DFT results

VAlO3 [P21/m], (010) surface, 12.2 Å film / hybrid DFT (HSE06) (remark: not the ground state) / average distance from each atom to its closest neighbor: 1.814 Å / extent of the slab's atomic coordinates along the surface normal: 11.56 Å / closest atom–atom distance: 1.724 Å
Ag₂AuGaF₆ [C2/m] / DFT-PBEsol (remark: without LO-TO splitting) / ω_max(Γ): 541 cm-1
Mg2Ir5ZnB2 [P4/mbm], Cu substituting for Ir (14-fold site), 1 in 20 / DFT-PBEsol / mean density of states in a window of roughly ±0.4 eV centred on EF: 0.348 states/eV per atom
IrZn₂Ge [P6₃/mmc], (0001) surface plane, 4.1 Å thick / v2-sregTM / mean density of states in a window of roughly ±0.2 eV centred on EF: 0.208 states/eV per atom
CaZn [Pm-3m], (110) surface plane, 15.3 Å thick / DFT (r2SCAN) / vacuum work function: 3.10 eV
HfZrVSe6 [R3] / r2SCAN+D3(BJ) / cell volume per atom: 23.7 Å³ per atom
ordered Hf₀.₅Ti₀.₅SSe [P2/m], sheet, 2 monolayers / r2SCAN+D3(BJ) / average distance from each atom to its closest neighbor: 2.503 Å / thickness d from the bottommost to the topmost atom: 9.219 Å / average interlayer distance d: 6.012 Å
KMnSbI6 [P312] / DFT-PBEsol / total magnetic moment per atom: 0.56 μB/atom
Sc₂ZnAl₂ [P4/mbm], gallium substitutional on aluminum, 1-in-16 replacement / DFT (r2SCAN) / lattice constant a: 6.569 Å / unit cell dimension c: 4.400 Å / average bond length at the dopant site (9 nearest neighbors): 2.790 Å / per-atom volume change ΔV/V0: -0.242 %
VW2GeSi5 [I4mm] / DFT-PBEsol / softest optical mode frequency at q = 0 (negative if unstable): 112.9 cm-1
WMo₂VS₈ [P3m1] / HSE06+D3(BJ) / maximum site-projected spin moment: 1.091 μ_B
Ti₄AlC₂S [P-6m2], (11-20) surface plane, 4.7 Å thick / hybrid DFT (HSE06) / mean density of states in a window of roughly ±0.2 eV centred on EF: 0.464 states/eV per atom
K₂PdS₂ [Cmc2₁] / DFT-PBEsol / cell volume per atom: 24.3 Å³ per atom
Pd₂CoNiSb₈ [P-1] / DFT (r2SCAN) / Co–neighbour distance averaged over the 6 closest atoms: 2.554 Å
LuAlNb₂O₈ [P1], titanium substitutional on niobium (6-fold site), 1-in-6 replacement / DFT-PBEsol (remark: doubtful: it relaxed to a cell whose proportions differ from the given one's by over 8%) / net magnetic moment of the simulation cell (spin only): 1 μ_B / maximum site-projected spin moment: 0.264 μ_B
HfNi4P2 [P42/mnm], (001) surface, 8.8 Å film / r2SCAN+rVV10 / surface energy σ: 2.44 J m-2
Cu₃SiTe₄ [I-42m], neutral vacancy on the copper sublattice (site 2 of 2), simulation box of 32 atoms / DFT (r2SCAN) / mean density of states in a window of roughly ±0.4 eV centred on EF: 0.508 states/eV per atom
BaIn₂Sb [P4mm], neutral vacancy on the indium sublattice, simulation box of 32 atoms / hybrid DFT (HSE06) / mean density of states in a window of roughly ±0.4 eV centred on EF: 0.224 states/eV per atom
rock-salt BaPo, (110) surface plane, 7.5 Å thick / hybrid DFT (HSE06) / calculated lowest direct band-gap energy E_dir: 1.317 eV
Ir₂CoAl, (11-20) film, thickness of about 8 Å, with substitution of the outermost Al by Cu / DFT-PBEsol / total magnetic moment per atom: 0.36 μB/atom
ordered Cd₀.₂₅Zn₀.₇₅S [Cm], (010) surface plane, 9.6 Å thick / Stillinger-Weber (force field) / surface energy σ: 1.09 J m-2
HgTlCl, (100) film, about 9 Å thick (on the ordered crystal's own axes), with Br for the outermost Cl / SCAN+rVV10 / ionization energy: 5.53 eV
ZrSnS₄ [C2/c], sheet, 1 layer thick / r2SCAN+D3(BJ) / ionization energy: 7.05 eV
MgSc₂Se [R-3m] / r2SCAN+D3(BJ)-ATM / calculated band gap Eg: 0.00 eV